Calculated properties

a-Ga-Zn-O (cation ratio Ga:Zn = 1:1), Ga atom (bonded to 4 O at 1.83 to 1.89 Å), quenched sample no. 6, free of defects / r2SCAN (remark: such values missed their lab check; a learned potential made the glass) / quadrupole interaction constant C_Q of the ⁷¹Ga nucleus 18.5 MHz / electric-field-gradient (EFG) asymmetry η 0.19
a-Ga-Zn-O (cation ratio Ga:Zn = 5:1), Ga atom (bonded to 4 O at 1.80 to 1.92 Å), quenched sample no. 6, free of defects / r2SCAN (remark: such values missed their lab check; a learned potential made the glass) / quadrupole interaction constant C_Q of the ⁷¹Ga nucleus -28.4 MHz / electric-field-gradient (EFG) asymmetry η 0.39
amorphous In-Ga-Zn-O (In:Ga:Zn = 2:3:1), Ga atom (bonded to 4 O at 1.81 to 1.89 Å) (the 3rd highest in coupling of 3 such), quenched sample no. 4, free of defects / r2SCAN (remark: such values missed their lab check; a learned potential made the glass) / quadrupole interaction constant C_Q of the ⁷¹Ga nucleus -21.1 MHz / electric-field-gradient (EFG) asymmetry η 0.64
amorphous In-Ga-Zn-O (In:Ga:Zn = 5:1:3), Ga atom (bonded to 5 O at 1.82 to 2.19 Å), quenched sample no. 6, free of defects / HSE06 on r2SCAN geometries (remark: such values missed their lab check; a learned potential made the glass) / quadrupole interaction constant C_Q of the ⁷¹Ga nucleus 10.9 MHz
a-In-Ga-O (cation ratio In:Ga = 2:1), Ga atom (with a share of the trapped electrons; neighbours O at 1.88, 1.91, 1.95 and 2.11 Å; nearest metal Ga at 2.49 Å; 2.09 Å from the defect) at an O vacancy holding one H (charge -1; as H on metal; the missing O was bonded to 2 In and 2 Ga; nearest metals In at 1.9 Å, Ga at 2.1 Å, In at 2.2 Å, Ga at 2.3 Å and Ga at 3.4 Å) / LAK on r2SCAN geometries (remark: such values missed their lab check; a learned potential made the glass; it may ionize in a larger cell; metals trap two of the electrons, and in HSE06 such forms are almost never as stable as charge +1; includes a lasting rearrangement of the glass) / quadrupole interaction constant C_Q of the ⁷¹Ga nucleus -17.9 MHz / electric-field-gradient (EFG) asymmetry η 0.65
a-Ga-Zn-O (cation ratio Ga:Zn = 2:1), Ga atom (bonded to 4 O; 3.56 Å from the defect) at an O vacancy with one H 2.6 Å away (charge -1; as H on metal; the missing O was bonded to 3 Ga; the metals nearest to the vacant site are Ga at 1.4 Å, Ga at 1.6 Å, Ga at 2.2 Å, Ga at 3.4 Å and Zn at 3.4 Å) / r2SCAN (remark: such values missed their lab check; a learned potential made the glass; metals trap two of the electrons) / quadrupole interaction constant C_Q of the ⁷¹Ga nucleus -8.9 MHz / electric-field-gradient (EFG) asymmetry η 0.17
a-In-Ga-O (cation ratio In:Ga = 1:5), Ga atom (bonded to 4 O; to 5 O without the defect; 3.65 Å from the defect) at interstitial H (charge -1; as a hydroxyl; nearest metals Ga at 2.4 Å, Ga at 2.6 Å, Ga at 2.7 Å, Ga at 2.7 Å and Ga at 2.8 Å) / r2SCAN (remark: such values missed their lab check; a learned potential made the glass; metals trap two of the electrons, and in HSE06 such forms are almost never as stable as charge +1) / quadrupole interaction constant C_Q of the ⁷¹Ga nucleus -18.7 MHz / electric-field-gradient (EFG) asymmetry η 0.51
amorphous In-Ga-Zn-O (In:Ga:Zn = 2:1:2), Ga atom (bonded to 4 O; 2.88 Å from the defect) at an O vacancy holding two H (charge +2; as one H on metal and a hydroxyl; the missing O was bonded to 2 In and 1 Zn; nearest metals In at 1.8 Å, Zn at 2.5 Å, Zn at 2.7 Å, In at 2.8 Å and Zn at 3.2 Å) / r2SCAN (remark: such values missed their lab check; a learned potential made the glass; the structure isn't a minimum in HSE06; includes a lasting rearrangement of the glass) / quadrupole interaction constant C_Q of the ⁷¹Ga nucleus -9.1 MHz / electric-field-gradient (EFG) asymmetry η 0.78
amorphous In-Ga-Zn oxide (In:Ga:Zn = 1:3:6), Ga atom (bonded to 4 O; 3.36 Å from the defect) at an O vacancy holding one H (charge -1; as H on metal; the missing O was bonded to 1 Ga and 3 Zn; nearest metals Zn at 1.7 Å, Ga at 1.8 Å, Zn at 2.1 Å, Zn at 2.1 Å and Ga at 3.4 Å) / r2SCAN (remark: such values missed their lab check; a learned potential made the glass; it may ionize in a larger cell; metals trap two of the electrons, and in HSE06 such forms are almost never as stable as charge +1) / quadrupole interaction constant C_Q of the ⁷¹Ga nucleus 6.1 MHz / electric-field-gradient (EFG) asymmetry η 0.62
amorphous In-Ga-Zn-O (In:Ga:Zn = 3:2:1), Ga atom (bonded to 5 O; 3.89 Å from the defect) at an O vacancy holding one H (charge -1; as H on metal; the missing O was bonded to 1 In, 1 Ga and 1 Zn; nearest metals In at 1.9 Å, Ga at 2.0 Å, Zn at 2.4 Å, In at 2.5 Å and Ga at 3.0 Å) / r2SCAN (remark: such values missed their lab check; a learned potential made the glass; it may ionize in a larger cell; metals trap two of the electrons, and in HSE06 such forms are almost never as stable as charge +1; includes a lasting rearrangement of the glass) / quadrupole interaction constant C_Q of the ⁷¹Ga nucleus -22.2 MHz / electric-field-gradient (EFG) asymmetry η 0.31
low-density amorphous structure of InGaZnO4 at 5.24 grams per cubic centimetre, Ga atom (bonded to 5 O; 3.85 Å from the defect) at an O vacancy with one H 2.6 Å away (charge -1; as H on metal; the missing O was bonded to 2 In and 2 Zn; the metals nearest to the vacant site are In at 1.6 Å, In at 2.0 Å, Zn at 2.2 Å, Zn at 2.3 Å and Ga at 3.4 Å) / LAK on r2SCAN geometries (remark: such values missed their lab check; a learned potential made the glass; metals trap two of the electrons, and in HSE06 such forms are almost never as stable as charge +1) / quadrupole interaction constant C_Q of the ⁷¹Ga nucleus -16.9 MHz
amorphous In-Ga-Zn-O (In:Ga:Zn = 1:4:1), Ga atom (bonded to 5 O; to 4 O without the defect; 2.34 Å from the defect) at interstitial H (charge +1; as a hydroxyl; nearest metals Ga at 2.3 Å, Ga at 2.4 Å, Ga at 2.7 Å, Ga at 3.0 Å and Ga at 3.0 Å) / LAK on r2SCAN geometries (remark: such values missed their lab check; a learned potential made the glass) / quadrupole interaction constant C_Q of the ⁷¹Ga nucleus -32.9 MHz
amorphous In-Ga-Zn-O (In:Ga:Zn = 1:3:2), Ga atom (bonded to 4 O; to 5 O without the defect; 2.00 Å from the defect) at an O vacancy (charge 0; the missing O was bonded to 1 In, 1 Ga and 2 Zn; nearest metals In at 1.5 Å, Zn at 1.8 Å, Ga at 2.0 Å, Zn at 2.5 Å and Ga at 3.6 Å) / LAK on r2SCAN geometries (remark: such values missed their lab check; a learned potential made the glass) / quadrupole interaction constant C_Q of the ⁷¹Ga nucleus 17.6 MHz
a-In-Ga-O (cation ratio In:Ga = 1:1), Ga atom (bonded to 5 O; 3.22 Å from the defect) at an O vacancy (charge +2; the missing O was bonded to 2 In and 1 Ga; nearest metals In at 2.1 Å, In at 2.7 Å, Ga at 3.0 Å, Ga at 3.0 Å and Ga at 3.2 Å) / LAK on r2SCAN geometries (remark: such values missed their lab check; a learned potential made the glass; includes a lasting rearrangement of the glass) / quadrupole interaction constant C_Q of the ⁷¹Ga nucleus -13.1 MHz
Ga2O3 (amorphous), Ga atom (bonded to 4 O at 1.84 to 1.86 Å) (the higher in coupling of 2 such), quenched sample no. 7, free of defects / r2SCAN (remark: such values missed their lab check; a learned potential made the glass) / quadrupole interaction constant C_Q of the ⁷¹Ga nucleus 11.3 MHz / electric-field-gradient (EFG) asymmetry η 0.52
amorphous In-Ga-Zn-O (In:Ga:Zn = 3:1:1), Ga atom (bonded to 5 O; 3.29 Å from the defect) at interstitial H (charge -1; as H on metal; nearest metals In at 1.9 Å, In at 1.9 Å, Ga at 3.2 Å, Ga at 3.3 Å and Ga at 3.3 Å) / r2SCAN (remark: such values missed their lab check; a learned potential made the glass; usually not the lowest form at this charge) / quadrupole interaction constant C_Q of the ⁷¹Ga nucleus -20.0 MHz / electric-field-gradient (EFG) asymmetry η 0.44
a-In-Ga-O (cation ratio In:Ga = 1:2), Ga atom (bonded to 4 O; 2.98 Å from the defect) at an O vacancy holding one H (charge +1; as H on metal; the missing O was bonded to 2 In and 1 Ga; nearest metals Ga at 1.9 Å, In at 2.7 Å, Ga at 3.0 Å, Ga at 3.2 Å and In at 3.2 Å) / HSE06 on r2SCAN geometries (remark: such values missed their lab check; a learned potential made the glass) / quadrupole interaction constant C_Q of the ⁷¹Ga nucleus 24.7 MHz
a-Ga-Zn-O (cation ratio Ga:Zn = 1:2), Ga atom (neighbours O at 1.90, 1.91, 1.97 and 2.08 Å; H at 1.59 Å; nearest metal Ga at 2.90 Å; 1.59 Å from the defect) at an O vacancy holding two H (charge +2; as one H on metal and a hydroxyl; the missing O was bonded to 2 Ga and 1 Zn; nearest metals Ga at 1.9 Å, Ga at 1.9 Å, Ga at 2.9 Å, Zn at 3.0 Å and Zn at 3.3 Å) / r2SCAN (remark: such values missed their lab check; a learned potential made the glass) / quadrupole interaction constant C_Q of the ⁷¹Ga nucleus 16.7 MHz / electric-field-gradient (EFG) asymmetry η 0.86
amorphous In-Ga-Zn-O (In:Ga:Zn = 1:2:1), Ga atom (bonded to 5 O; 3.85 Å from the defect) at an O vacancy holding one H (charge +1; as H on metal; the missing O was bonded to 1 In and 2 Ga; nearest metals Ga at 1.8 Å, Ga at 2.2 Å, In at 3.3 Å, In at 3.4 Å and Ga at 3.5 Å) / r2SCAN (remark: such values missed their lab check; a learned potential made the glass; the sign means little, as η is near 1) / quadrupole interaction constant C_Q of the ⁷¹Ga nucleus 21.8 MHz / electric-field-gradient (EFG) asymmetry η 0.98
amorphous In-Ga-Zn-O (In:Ga:Zn = 3:1:2), Ga atom (bonded to 4 O; 3.38 Å from the defect) at interstitial H (charge -1; as a hydroxyl; nearest metals Zn at 2.4 Å, Zn at 2.5 Å, Ga at 2.9 Å, Ga at 3.2 Å and In at 3.3 Å) / r2SCAN (remark: such values missed their lab check; a learned potential made the glass; it may ionize in a larger cell; metals trap two of the electrons, and in HSE06 such forms are almost never as stable as charge +1; includes a lasting rearrangement of the glass) / quadrupole interaction constant C_Q of the ⁷¹Ga nucleus 14.3 MHz / electric-field-gradient (EFG) asymmetry η 0.28
a-In-Ga-O (cation ratio In:Ga = 3:1), Ga atom (bonded to 4 O; 3.02 Å from the defect) at an O vacancy holding two H (charge 0; as two H on metals; the missing O was bonded to 2 In and 2 Ga; nearest metals Ga at 1.8 Å, In at 2.3 Å, Ga at 2.5 Å, In at 2.6 Å and Ga at 3.5 Å) / r2SCAN (remark: such values missed their lab check; a learned potential made the glass) / quadrupole interaction constant C_Q of the ⁷¹Ga nucleus -12.7 MHz / electric-field-gradient (EFG) asymmetry η 0.28
amorphous In-Ga-Zn-O (In:Ga:Zn = 1:1:2), Ga atom (bonded to 4 O at 1.80 to 1.96 Å), quenched sample no. 7, free of defects / HSE06 on r2SCAN geometries (remark: such values missed their lab check; a learned potential made the glass) / quadrupole interaction constant C_Q of the ⁷¹Ga nucleus 23.0 MHz